Computed values

Calculations on a near-interface N dangling bond back-bonded to two Si for Si3N4 on Si(001) (d_int = 0.7 Å (in Si, from interface #1)) with HSE (remark: one site in one model; this method failed its lab check; includes rebonding) yield a configuration coordinate displacement ΔQ for the +1/-1 transition of 7.9 amu^½ Å. With HSE, we obtain for iron replacing silicon (Fe(Si)) in zinc blende Si0.5Ge0.5 (ordered alloy, total magnetic moment 5 μB for q = -1 and 4 μB for q = -2) a configuration coordinate displacement ΔQ for the -1/-2 transition of 0.71 amu^½ Å and a ΔR_max between charge states -1 and -2 of 0.02 Å. Calculations on a silicon-on-nitrogen antisite defect (Si(N)) in beta-Si3N4 in P63/m (N site, CN = 3 (Si), d_avg = 1.73 Å, M = 0 μB (q = +1), 1 μB (q = 0)) with r²SCAN (remark: one charge is never the lowest (negative U)) yield a configuration coordinate displacement ΔQ for the +1/0 transition of 3.48 amu^½ Å and a ΔR_max between charge states +1 and 0 of 0.56 Å. Calculations on arsenic replacing nitrogen (As(N)) in GaN (spin state with total moment 1 μB for defect charge +1 and 0 μB for defect charge 0) with DD-r²SCAN yield a configuration coordinate displacement ΔQ for the +1/0 transition of 1.40 amu^½ Å and a ΔR_max between charge states +1 and 0 of 0.08 Å. With HSE, we obtain for a regular Si-Si bond near the interface of SiO2 on Si(001) under 1.5% biaxial compression (1.5 Å into the Si from interface 1, at a site bonded to 1 O + 3 Si) (remark: one site in one model; one charge is only metastable; a lower state of another sort isn't counted; this method missed its lab check; includes rebonding) a configuration coordinate displacement ΔQ for the +2/0 transition of 8.8 amu^½ Å. With HSE, we obtain for an O vacancy near the interface of Al2O3 on Ge(001) (3.5 Å into the amorphous Al2O3 from interface 1, the upper (001) face of Ge against Al2O3, at a site bonded to 3 Al) (remark: one site in one model; a metastable level; this method missed its lab check; includes rebonding) a configuration coordinate displacement ΔQ for the +1/0 transition of 6.2 amu^½ Å. With HSE, we obtain for oxygen vacancy near the a-Al2O3/a-InGaZn4O7 interface (mixed Al/In coordination (2 Al, 1 In), 1.3 Å inside a-Al2O3 from interface 2) (remark: one site in one model; one charge is only metastable; includes a wider rearrangement of the stack; a lower structure may be missing; this method missed its lab check; includes rebonding) a configuration coordinate displacement ΔQ for the +2/0 transition of 17.9 amu^½ Å. With HSE, we obtain for a vacancy of Si next to a vacancy of Si in diamond cubic Si in Fd-3m (net spin 1 μB at charge -1 and 0 μB at charge -2) (remark: the spin is unsure; may be a broken-symmetry spin state) a configuration coordinate displacement ΔQ for the -1/-2 transition of 3.29 amu^½ Å and a ΔR_max between charge states -1 and -2 of 0.25 Å. Calculations on Zn on La's site in hexagonal La2O3 in P-3m1 (net spin 1 μB at charge 0 and 0 μB at charge -1) with r²SCAN (remark: the same atoms are lower as another defect) yield a configuration coordinate displacement ΔQ for the 0/-1 transition of 2.77 amu^½ Å and a ΔR_max between charge states 0 and -1 of 0.13 Å. With DD-r²SCAN, we obtain for the hydrogen interstitial (H(i)) in AlN (spin-polarized, total moment 0 μB at charge state +1 and 1 μB at charge state 0, not the lowest-energy structure but a metastable one at charge state 0) (remark: one charge is never the lowest (negative U)) a configuration coordinate displacement ΔQ for the +1/0 transition of 2.63 amu^½ Å and a ΔR_max between charge states +1 and 0 of 0.37 Å. With r²SCAN, we obtain for sulfur replacing silicon (S(Si)) in 4H-SiC (cubic-like Si lattice site (k), N↑ − N↓ = 0 at charge 0 and 1 at charge -1 (moments in μB), local-minimum but not lowest-energy structure at charge 0) a configuration coordinate displacement ΔQ for the 0/-1 transition of 0.85 amu^½ Å and a ΔR_max between charge states 0 and -1 of 0.12 Å. Calculations on an oxygen–silicon divacancy (V(O)–V(Si)) in low quartz (SiO2) (spin state with total moment 1 μB for defect charge -1 and 0 μB for defect charge -2) with HISS (remark: it has rearranged away from the named sites) yield a configuration coordinate displacement ΔQ for the -1/-2 transition of 2.69 amu^½ Å and a ΔR_max between charge states -1 and -2 of 0.33 Å. With HISS, we obtain for the gold interstitial (Au(i)) in monoclinic HfO2 in P21/c (spin state with total moment 1 μB for defect charge 0 and 0 μB for defect charge -1) (remark: one charge is never the lowest (negative U)) a configuration coordinate displacement ΔQ for the 0/-1 transition of 9.57 amu^½ Å and a ΔR_max between charge states 0 and -1 of 1.03 Å. With HSE, we obtain for O_i near the a-Al2O3/a-InGa3Zn2O8 interface (1.2 Å into the amorphous Al2O3 from interface 2, bonded to 1 Ga + 1 O + 1 Zn at charge +2, bonded to 2 Al + 1 Zn at charge -2) (remark: one site in one model; a metastable level; the glass itself may hold the carrier; not converged with the cell's size; this method missed its lab check; includes rebonding) a configuration coordinate displacement ΔQ for the 0/-1 transition of 14.7 amu^½ Å. With HSE, we obtain for a vacancy on the gallium sublattice (V(Ga)) in β-Ga2O3 (Ga site, CN = 4 (O), d_avg = 1.84 Å, M = 2 μB (q = +1), 1 μB (q = 0)) (remark: the same atoms are lower as another defect; one charge is never the lowest (negative U)) a configuration coordinate displacement ΔQ for the +1/0 transition of 3.17 amu^½ Å and a ΔR_max between charge states +1 and 0 of 0.29 Å. Calculations on interstitial H near the interface of amorphous HfO2 on amorphous InGaZnO4 (1.7 Å into the amorphous HfO2 from interface 1, bonded to 1 O at charge +1, bonded to 1 O at charge -1) with HSE (remark: one site in one model; one charge is only metastable; the H stays a proton, with its electrons on the stack's own atoms; this method missed its lab check; includes rebonding) yield a configuration coordinate displacement ΔQ for the +1/-1 transition of 15.6 amu^½ Å. With DD-r²SCAN, we obtain for nickel replacing gallium (Ni(Ga)) in GaAs (spin state with total moment 3 μB for defect charge 0 and 2 μB for defect charge -1) a configuration coordinate displacement ΔQ for the 0/-1 transition of 2.37 amu^½ Å and a ΔR_max between charge states 0 and -1 of 0.14 Å. With HSE, we obtain for an N dangling bond (backed by two Si) near the interface of nitrided SiO2 on Si0.75Ge0.25(110) strained to Si (in the Si0.75Ge0.25, 0.2 Å away from interface 2) (remark: one site in one model; one charge is only metastable; the defect moves or rebonds away from this site; this method failed its lab check on Si and SiC; includes rebonding) a configuration coordinate displacement ΔQ for the 0/-1 transition of 10.5 amu^½ Å. With HSE, we obtain for a Si dangling bond (backed by three N) near the interface of SiO2 on Si3N4 (model 2) (5.4 Å into the amorphous Si3N4 from interface 1) (remark: one site in one model; the defect moves or rebonds away from this site; this method missed its lab check; includes rebonding) a configuration coordinate displacement ΔQ for the +1/-1 transition of 9.1 amu^½ Å. With DD-r²SCAN, we obtain for the ruthenium interstitial (Ru(i)) in alpha-Al2O3 in R-3c (spin-polarized, total moment 1 μB at charge state +3 and 0 μB at charge state +2, not the lowest-energy structure but a metastable one at charge state +3) a configuration coordinate displacement ΔQ for the +3/+2 transition of 1.00 amu^½ Å and a ΔR_max between charge states +3 and +2 of 0.08 Å. Calculations on interstitial O near the interface of amorphous HfO2 on amorphous InGaZn4O7 (4.3 Å into the amorphous HfO2 from interface 1, bonded to 2 Hf + 1 O at charge +2, bonded to 3 Hf at charge -2) with HSE (remark: one site in one model; the glass itself may hold the carrier; not converged with the cell's size; this method missed its lab check; includes rebonding) yield a configuration coordinate displacement ΔQ for the 0/-2 transition of 20.3 amu^½ Å. Calculations on a vacancy of Zr in HfZrO4 in Pc (net spin 0 μB at charge -2 and 1 μB at charge -3, in a metastable form at charge -3) with HSE (remark: one charge is never the lowest (negative U)) yield a configuration coordinate displacement ΔQ for the -2/-3 transition of 5.62 amu^½ Å and a ΔR_max between charge states -2 and -3 of 1.07 Å. With HISS, we obtain for Os on Ga's site in InGaZnO4 in P2/m (with its cations ordered, net spin 2 μB at charge +3 and 1 μB at charge +2) a configuration coordinate displacement ΔQ for the +3/+2 transition of 2.37 amu^½ Å and a ΔR_max between charge states +3 and +2 of 0.18 Å. Calculations on sulfur replacing oxygen (S(O)) in bixbyite In2O3 (spin-polarized, total moment 0 μB at charge state +4 and 1 μB at charge state +3, not the lowest-energy structure but a metastable one at charge state +4) with HISS (remark: the same atoms are lower as another defect; one charge is never the lowest (negative U)) yield a configuration coordinate displacement ΔQ for the +4/+3 transition of 7.79 amu^½ Å and a ΔR_max between charge states +4 and +3 of 0.88 Å.